1. Pd₄Al (I4/m): RPA@r2SCAN formation enthalpy -0.5 eV/atom
2. Y₂CoPt₃Si₄ (P-4m2): LDA+SOC calculated band-gap energy 0.0 eV
3. La3Cu2Ge4 (C2/m), -1.2% uniaxial strain along [100]: MACE-MPA-0 (machine-learned potential) energy difference ΔE with respect to the unstrained lattice 1.034 meV per atom, uniaxial stress (tension positive) -1.214 GPa
4. IrSbSe (P2₁/c): TM calculated minimum vertical band gap 0.880 eV
5. RhNi₃Cu₄ (I4/mmm), P = 20 GPa: HSE06 average volume per atom 11 Å^3/atom
6. Tl₂TeS₄ (C2/m): PET-OMat-S+D3(BJ) (machine-learned potential) formation enthalpy -0.1 eV/atom
7. Pt3Ir2Co5 (P3m1): PET-OMat-S (machine-learned potential) average volume per atom 13 Å^3/atom
8. Ti₁₀ON (P-1): r2SCAN DOS within ~0.4 eV of E_F 0.768 states/eV per atom
9. Ta₄Nb₃ (P6/mmm), at the lattice parameters of Ta₄V₃: PBEsol compression modulus 312 GPa
10. Na₂ScCrO₄ (P2/m): MACE-MPA-0 (machine-learned potential) minimum optical phonon frequency ω_min at the Γ point (imaginary modes negative) 161.8 cm^-1
11. Nb₂WAl₁₂ (Cm): TM DOS within ~0.4 eV of E_F 0.435 states/eV per atom
12. BiAs7Se12 (Pm): r2SCAN+D3(BJ) average volume per atom 25 Å^3/atom
13. fcc Ar (Fm-3m): LDA CBM effective mass 0.56 m0 [experiment: electron mass = 0.5 m_e (solid, from Wannier series of Xe impurity, impurity exciton spectra)]
14. ordered Ta₀.₅Nb₀.₅CrMo (Imm2): r2SCAN average volume per atom 15 Å^3/atom
15. Ag₄CuCl₅ (R3m), under biaxial strain of +2.4% in the (0001) plane, other dimensions fixed: r2SCAN CBM effective mass 0.30 m0
16. Cs₂LiOsC₆N₆ (Fm-3m): PBEsol average volume per atom 19 Å^3/atom